Calculations on orthorhombic Au$_{2}$FrAs in Cmcm with r²SCAN+rVV10 yield an effective mass of electrons of 0.23 m_0. With r2SCAN, we obtain for trigonal PbTlLiF$_{6}$ in P312 an effective mass of electrons of 0.98 m_0. Calculations on monoclinic LiCoCO$_{7}$P in P2$_{1}$ with r²SCAN+U yield an effective mass of electrons of 1.30 m_0. Calculations on cubic La$_{2}$CaO$_{4}$ in Fd$\bar{3}$m with r2SCAN yield an effective mass of electrons of 0.93 m_0. With r2SCAN, we obtain for BiInO3 in R-3 an effective mass of electrons of 0.52 m_0. With r2SCAN, we obtain for trigonal WPaCaO$_{6}$ in P$\bar{3}$1c an effective mass of electrons of 2.40 m_0. Calculations on Na2Pb3UTe6 in C2/m with r²SCAN+rVV10 yield an effective mass of electrons of 9.00 m_0. Calculations on monoclinic CoAgF$_{4}$ in P2$_{1}$/c with r²SCAN+U yield an effective mass of electrons of 5.70 m_0.